Computed values

When Ca1 Ni3 Se4 [Pmma] is calculated with r2SCAN, the net magnetization is 0.00 μB per atom.
We ran r2SCAN on CrTe [F-43m] and found that its net magnetization is 2.00 μB per atom. In the lab, CrTe (phase not stated) shows a saturation moment per atom of 1.15 μB (ferromagnetic state).
When Li3ScNi2 [P3] is calculated with r2SCAN, the net magnetization is 0.00 μB per atom.
We ran r2SCAN+rVV10 on Al1 Ga1 Ni2 S5 [R3m] and found that its net magnetization is 0.03 μB per atom.
When WFe5B2 [I4/mcm] is calculated with r2SCAN, the net magnetization is 0.00 μB per atom.
We ran HSE06+D3 on Ge1 H6 Mg1 O6 [R-3] and found that its net magnetization is 0.00 μB per atom.
We ran r2SCAN+rVV10 on Mg1 Se3 Zr1 [P63/mmc] and found that its net magnetization is 0.00 μB per atom.
When Np1 Pd2 Sb1 [Pnma] is calculated with r2SCAN+rVV10 (remark: the magnetic order is undecided), the net magnetization is 1.02 μB per atom.